First-principles data

compound & symmetry & system & method & remark & result \\
\hline
hcp gold & - & +5.4% shear strain between [1-100] and [0001] & DFT-PBE & doubtful & energy relative to the unstrained cell 3.955 meV/atom \\
ordered Hf₀.₅Ti₀.₅S₂ & - & sheet, +3% biaxial strain in its plane & DFT-PBE & doubtful & energy relative to the unstrained cell 16.88 meV/atom \\
Al2PAs & R3m & +0.5% uniaxial strain along [0001] & MACE-MPA-0 (machine-learned potential) & - & energy relative to the unstrained cell 0.228 meV/atom; uniaxial stress, positive in tension 0.667 GPa \\
NiAg & R3̄m & +1.5% uniaxial strain along [0001] & SevenNet-l3i5 (machine-learned potential) & - & energy relative to the unstrained cell 1.618 meV/atom; uniaxial stress, positive in tension 2.329 GPa \\
O3-type sodium chromium oxide & - & -1% uniaxial strain along [1-100] & MACE-MPA-0+D3(BJ) (machine-learned potential) & not the ground state & energy relative to the unstrained cell 0.790 meV/atom; uniaxial stress, positive in tension -2.385 GPa \\
tetradymite-type Sb₂SeTe₂ & R3̄m & +2.25% uniaxial strain along [11-20], other dimensions held & PBE+D3(BJ) & - & energy relative to the unstrained cell 3.809 meV/atom; uniaxial stress, positive in tension 1.794 GPa \\
ordered Mg₀.₂Zn₀.₈O & P3m1 & -1% biaxial strain in the (0001) plane & rigid-ion Morse (force field) & - & energy relative to the unstrained cell 1.343 meV/atom; mean in-plane stress, positive in tension -1.876 GPa \\
SnWO₅ & Pm & +1.5% biaxial strain in the (001) plane & DFT-PBEsol & - & energy relative to the unstrained cell 4.687 meV/atom; mean in-plane stress, positive in tension 4.038 GPa \\
ordered Cd₀.₅Hg₀.₅Te & P4̄m2 & +2% biaxial strain in the (100) plane & DFT-PBE & - & energy relative to the unstrained cell 4.948 meV/atom; mean in-plane stress, positive in tension 1.087 GPa \\
ordered Mo₀.₂₅W₀.₇₅S₀.₅Se₁.₅ & - & sheet, -1.5% biaxial strain in its plane & Stillinger-Weber (force field) & - & energy relative to the unstrained cell 6.493 meV/atom; mean in-plane stress, positive in tension -2.348 N/m \\
ordered W₀.₅Mo₀.₅S₂ & - & sheet, -1.5% biaxial strain in its plane & Stillinger-Weber (force field) & - & energy relative to the unstrained cell 5.954 meV/atom; mean in-plane stress, positive in tension -2.347 N/m \\
YSeH & P6̄m2 & -2.4% uniaxial strain along [11-20] & DFT-PBEsol & - & energy relative to the unstrained cell 5.326 meV/atom; uniaxial stress, positive in tension -4.235 GPa \\
Si7C & C2/m & +0.75% biaxial strain in the (001) plane & MACE-MPA-0 (machine-learned potential) & - & energy relative to the unstrained cell 0.972 meV/atom; mean in-plane stress, positive in tension 1.161 GPa \\
Hf₂CN & Pmmn & -2.4% biaxial strain in the (100) plane & PET-MAD-S 1.6 (machine-learned potential) & - & energy relative to the unstrained cell 21.76 meV/atom; mean in-plane stress, positive in tension -12.43 GPa \\
Ga5N2P2As & R3m & +2% uniaxial strain along [0001], other dimensions held & PET-MAD-S 1.6 (machine-learned potential) & - & energy relative to the unstrained cell 4.367 meV/atom; uniaxial stress, positive in tension 4.100 GPa \\
NiAs-type manganese monoselenide & - & +2% biaxial strain in the (0001) plane, other dimensions held & PET-OMat-S (machine-learned potential) & - & energy relative to the unstrained cell 4.524 meV/atom; mean in-plane stress, positive in tension 1.810 GPa \\